Formula; Space group; Theory; Result
trigonal PbCrOsO6; P312; r2SCAN; "electron effective mass m_n* (density of states) 2.3 m0; effective density of states for electrons at T = 300 K 8.9e+19 cm⁻³; splitting between the lowest CB and the next like-spin CB 0.00 eV; hole eff. mass 10 m0; hole density-of-states effective mass 10 m0; hole effective density of states (Nv) at 300 K 8.2e+20 cm⁻³"
orthorhombic ScRhGa; Pnma; r2SCAN; "minimum rhodium–gallium bond distance d_min 2.49 Å; minimum scandium–rhodium bond distance d_min 2.80 Å"
triclinic KAu(IO3)4; P1; r2SCAN; "m_h* (4° from c) 3.5 m0; effective hole mass 21° away from the [110] direction 10 m0; effective hole mass 12° away from the [1−10] direction 23 m0"
orthorhombic HfMn5Al7; Imm2; r2SCAN; ρλ along the worst axis 39.4 ×10⁻¹⁶ Ω m²
tetragonal CuAl2S4; I-42m; r2SCAN; average volume per atom 20.3 Å³/atom
monoclinic YCu11Zn; C2/m; r2SCAN; enthalpy of formation -0.10 eV/atom
orthorhombic Sr3In2Bi4; Pnnm; HSE06; theoretical band gap 0.00 eV
orthorhombic La2Pt3In5; Cmc21; r2SCAN; density of electronic states at ε_F 0.56 per eV per atom